Simulation summary

Formula & System & Functional & Remark & Result \\
\hline
β-Si$_3$N$_4$(0001) with 6.0 × 10¹⁴ NH$_2$/cm² and 6.0 × 10¹⁴ NH/cm² & etch step (*N)2(*NH)Ti(NH2) + HF(g) → (*N)2(*NH)TiF + NH3(g) (HF replacing NH2; Ti in place of the reacting Si atom), cell area 1.50 nm² & r²SCAN+rVV10 & not checked against measurements & ΣE(isolated products) − ΣE(isolated reactants) -1.36 eV; reaction energy from separated reactants to adsorbed products -1.63 eV; desorption energy of the gas-phase product 0.27 eV \\
oxygen-assisted abstraction CH$_3$OH* + O* → CH$_3$O* + OH* on Ru(10$\bar{1}$5) precovered with 8.9 O per nm² & supercell area of 1.35 nm² & optB88-vdW//rev-vdW-DF2 & the same calculation in rev-vdW-DF2 missed its lab check on clean surfaces' barriers; the layer rearranges into a higher form than its reference, and a lower one may exist; the search may have missed a lower arrangement of the layer; a lower minimum lies just before the saddle; the top lies below the separated reactants or products & activation energy relative to the separately adsorbed reactants -0.11 eV \\